| crystal | symmetry | method | result |
|---|---|---|---|
| Eu<sub>2</sub>As<sub>2</sub>O<sub>7</sub> | C2/m, monoclinic | r2SCAN | calculated energy gap 0.0 eV |
| Cu<sub>5</sub>LaAs<sub>3</sub> | Cmcm, orthorhombic | r2SCAN | average volume per atom 16 A^3/atom |
| AlOHF<sub>2</sub> | I4<sub>1</sub>/amd, tetragonal | r2SCAN | modulus of rigidity (G) 58 GPa; elastic modulus (E) 140 GPa |
| NaLi2BN2 | I4/mmm | HSE06 | calculated direct gap E<sub>g</sub>^dir 3.80 eV |